Calculated properties

[LDA] NiCu5 (C2/m), (100) surface, 3.8 Å film: density of states within about 0.2 eV of the Fermi level = 0.503 states/eV per atom
[HSE06] Hf-Ni-Al compound Hf₄NiAl (P4/mcc, #124), (101) slab, 4.1 Å thin film: density of states within about 0.2 eV of the Fermi level = 0.532 states/eV per atom
[PBEsol] Ti-Rh-Co-Sn compound TiRhCoSn (F-43m, #216) (remark: not the ground state): density of states within about 0.2 eV of the Fermi level = 0.749 states/eV per atom, mean Fermi velocity = 1.733 10⁵ m/s, spin polarisation near the Fermi level = -17.19 %, shear modulus (Hill average) = 44.27 GPa, Young's modulus (Hill average) = 123.1 GPa, elastic constant C11 = 206.2 GPa
[r²SCAN] hafnium zirconium tantalum silicide Hf₂ZrTaSi₂ (Fmm2, #42): density of states within about 0.2 eV of the Fermi level = 0.397 states/eV per atom
[HSE06] Sr-Mg-Rh compound SrMg₂Rh (R3m, #160), (11-20) slab, 6.9 Å thin film: density of states within about 0.2 eV of the Fermi level = 0.483 states/eV per atom
[r²SCAN] Fe-Co compound FeCo₅ (P-3m1, #164), (10-10) slab, 6.8 Å thin film (remark: doubtful: the cells may differ in a second way, such as a distortion that only some of them made, so their differences needn't come from the stated change): density of states within about 0.2 eV of the Fermi level = 0.931 states/eV per atom, spin polarisation near the Fermi level = -73.04 %, largest spin moment on one atom = 2.759 μB
[r²SCAN] Co2AlGe2, (0001) film, about 9 Å thick (on the ordered crystal's own axes): density of states within about 0.2 eV of the Fermi level = 0.372 states/eV per atom
[LDA] Pt₂TaS₃Se₃ (Cm, #8), sheet, 2L: density of states within about 0.2 eV of the Fermi level = 0.506 states/eV per atom